DFT results

crystal  space group  system  method  remark  result
CrHfSi  Pnma  (100) face, 13.3 Å film  r2SCAN  doubtful  mean nearest-neighbour distance 2.497 angstrom; slab thickness between the outermost nuclei 12.52 angstrom; smallest interatomic separation 2.402 angstrom
GaAlHf8Ge2B4  Imm2  -  PBEsol  -  E_form -0.52 eV per atom